Simulation summary

tetragonal Sr$_4$PBiO in I4mm was studied in r2SCAN, where its electron effective mass equals 0.27 m_e.
trigonal SrCaLi$_2$P$_2$ in P$\bar{3}$m1 was studied in TASK, where its electron effective mass equals 0.52 m_e.
Within r2SCAN, orthorhombic ordered AlAs$_{0.25}$P$_{0.75}$ in Pmm2 is found to have an electron effective mass of 0.31 m_e.
orthorhombic Ba$_2$SiS$_4$ in Ama2 was studied in PBEsol, where its electron effective mass equals 0.87 m_e.
trigonal Sn$_3$S$_4$Se$_2$ in P3m1 was studied in r2SCAN+D3(BJ), where its electron effective mass equals 0.40 m_e.
Within AM05, SrCa4CdTe6 in C2/m (remark: doubtful) is found to have an electron effective mass of 0.27 m_e.
Within r2SCAN, Zn2Sn2S3Se in R3m (remark: doubtful: it relaxed to a cell whose proportions differ from the given one's by over 8%) is found to have an electron effective mass of 0.75 m_e.
Within v2-sregTM, cubic Rb$_2$SBr$_6$ in Fm$\bar{3}$m is found to have an electron effective mass of 0.42 m_e.
Ca6SeTe2S3 in C2 was studied in r2SCAN+D3(BJ)-ATM (remark: doubtful), where its electron effective mass equals 0.40 m_e.
Within r2SCAN, tetragonal Ca$_4$AsS$_2$Cl in I4/mmm (remark: doubtful) is found to have an electron effective mass of 0.43 m_e.
orthorhombic BaGe$_2$F$_6$ in Immm was studied in r2SCAN+rVV10, where its electron effective mass equals 1.31 m_e.
Within BEEF-vdW, monoclinic AgAuSnO$_2$ in C2/c is found to have an electron effective mass of 0.51 m_e.
Within PBEsol, Ge3Si in P-4m2 (remark: doubtful: the gap is so narrow that the bands may be inverted) is found to have an electron effective mass of 0.10 m_e.
Within HSE06, In2GaAlSb3P in Cm is found to have an electron effective mass of 0.06 m_e.
orthorhombic Ag$_2$SiS$_3$ in Cmc2$_1$ was studied in PBEsol+D3, where its electron effective mass equals 0.20 m_e.
tetragonal Cs$_2$AuH$_5$ in I4mm was studied in PBEsol, where its electron effective mass equals 0.75 m_e.
Within r2SCAN, orthorhombic Mg$_2$Zn$_2$STe$_3$ in Pmm2 is found to have an electron effective mass of 0.19 m_e.
Within rVV10, monoclinic TlCl$_2$Br in Cm is found to have an electron effective mass of 0.36 m_e.
orthorhombic GaB$_3$Sb$_3$As in Pmm2 was studied in PBEsol (remark: doubtful: the gap is so narrow that the bands may be inverted), where its electron effective mass equals 0.26 m_e.
Within r2SCAN, rhombohedral In$_3$AlP$_3$Sb in R3m is found to have an electron effective mass of 0.11 m_e.
trigonal Rb$_6$OTe$_2$ in P$\bar{3}$m1 was studied in r2SCAN+D3(BJ)-ATM, where its electron effective mass equals 0.31 m_e.
Within PBEsol, monoclinic Sr$_2$Ca$_2$Mg$_2$Sb$_2$AsP in Cm is found to have an electron effective mass of 0.29 m_e.
Within r2SCAN+D3(BJ)-ATM, orthorhombic RbKSe in Pnma is found to have an electron effective mass of 0.29 m_e.
Within r2SCAN, tetragonal Al$_5$NP$_4$ in I$\bar{4}$ (remark: doubtful) is found to have an electron effective mass of 0.31 m_e.